Simulation summary

With SevenNet-0 (machine-learned potential), we obtain for SnGeSi2O8 (No. 44) (remark: doubtful: the cell and its end members may not have kept one structure) a mixing energy relative to GeSiO4 and SnSiO4 in the I41md structure of 19.68 meV atom⁻¹.